Simulation summary

According to optB88-vdW, a Sn-on-Ta substitution (SnTa) (site 2 of 2) in 4Hb-tantalum(IV) sulfide (No. 194) (1 in every 12 substituted) has a N(E) within ~0.4 eV of E_F of 0.520 states/eV per atom.

According to PBEsol, the (11-20) surface of NiPtBi2 (P-3m1) (4.3 Å film) has a N(E) within ~0.2 eV of E_F of 0.508 states/eV per atom.

According to PBEsol+DMFT, a neutral Nb vacancy in Ta3Nb2 (I4/mmm) (25-atom cell) has a long-time d-shell moment in the paramagnet (maximum over sites) of 0.159 Bohr magnetons and an instantaneous d-shell moment (maximum over sites) of 1.739 Bohr magnetons.

At the r2SCAN level, a neutral Cl-site vacancy (VCl) in table salt (32-atom simulation cell) shows a net spin magnetisation per cell of 1 Bohr magnetons and a maximum local spin moment of 0.011 Bohr magnetons.

At the PBEsol level, the (100) surface of LaFe2AlO6 (Imm2) (11.1 Å film) (remark: doubtful) shows a work function of 5.37 eV.

According to r2SCAN, LiPdH (No. 123) has a N(E) within ~0.4 eV of E_F of 0.133 states/eV per atom.

At the PBEsol level, neutral Sb on the Au site (SbAu) in AuAgSb (No. 216) (24-atom supercell, elemental reference states) shows a defect formation enthalpy ΔH_f of 1.17 eV.

Measurements on undoped V2O5 (Pmmn) find a band gap of 2.3 eV. At the r2SCAN level, a neutral O-site vacancy (v_O) (site 2 of 3) in vanadia (No. 43) (28-atom simulation cell) shows a calculated widest band gap in the vicinity of the Fermi level of 1.865 eV and a calculated highest occupied to lowest unoccupied eigenvalue gap of 1.245 eV.

At the HSE06 level, a (100)-oriented surface of Cs2RuO2Cl4 (No. 139) (film 10.9 angstroms in thickness) shows an average distance from each atom to its closest neighbor of 2.399 Å, a vertical distance between the film's topmost and bottommost nuclei of 10.56 Å and a min. internuclear distance of 1.691 Å.

At the r2SCAN level, Ti2Co3Cu3 (Fmmm) shows a theoretical density of 8.215 g/cm³, an average distance from each atom to its closest neighbor of 2.472 Å, a cell length a of 6.714 Å, a b-axis length of 7.259 Å, a lattice constant c of 7.684 Å and a mean separation ⟨d⟩ between copper and its 12 closest neighbors of 2.555 Å.

At the HSE06 level, a (11-20)-oriented surface of PdWP2 (No. 194) (film 8.5 angstroms in thickness) shows a work function of 4.76 eV.

According to MACE-MPA-0 (machine-learned potential), LaNi4Ge2 (No. 140) has a bulk modulus B of 125 GPa.